Calculated properties

UPb3Li2Se6 [C2/m] by r2SCAN+rVV10 -> distance to the next valence band of its spin 0.19 eV
Ta4AgTe8 [R-3m] by r2SCAN+rVV10 -> mean interband ε2 from 800 to 2500 nm 16
AuRu2Nb3 [P4/mmm] by r²SCAN -> interband ε2 (3 eV) 24, interband ε2 (5 eV) 12
Fe4MoTa [F-43m] by r²SCAN -> log moment slope with log volume 1.15, hydrostatic bulk modulus 202 GPa
WLu2O6 [P2/c] by HSE -> computed band gap 4.74 eV
Sn2NiCe [Cmcm] by r²SCAN -> electrons per atom (filled shells, Ce 5d) 2.2, band centre from the Fermi level (filled shells, Ce 5d) -2.34 eV, electrons per atom (filled shells, Ce 4f) 1.2, band centre from the Fermi level (filled shells, Ce 4f) -0.48 eV, electrons per atom (filled shells, Ni 3d) 8.9, band centre from the Fermi level (filled shells, Ni 3d) -1.99 eV
Au2AgHf [Fm-3m] by r²SCAN -> reflectance (450 nm) 41 %, reflectance (550 nm) 41 %, reflectance (633 nm) 67 %, reflectance (650 nm) 71 %
Sc10As3Se3 [P-62m] by r²SCAN -> log moment slope with log volume 1.59, hydrostatic bulk modulus 90.5 GPa
SnMnLaBaO6 [Cm] by r2SCAN+U -> mean electron effective mass 1.20 m_e
InZn2La2 [Cmmm] by r²SCAN -> log moment slope with log volume 4.50, hydrostatic bulk modulus 49.9 GPa
Mg3Ni [P42/mnm] by r²SCAN (remark: metallic, and in good metals electrons carry most of the heat) -> bulk over shear modulus 2.41, longitudinal sound speed 5.55 km/s, transverse sound speed 2.87 km/s, mean sound speed 3.21 km/s, Debye temperature 355 K, minimum lattice thermal conductivity 0.86 W/(m K)
Cu2Pt3Sr [P6/mmm] by r²SCAN -> mean Bader basin volume (Sr) 17.2 Å³, mean Bader basin volume (Pt) 20.9 Å³, mean Bader basin volume (Cu) 12.3 Å³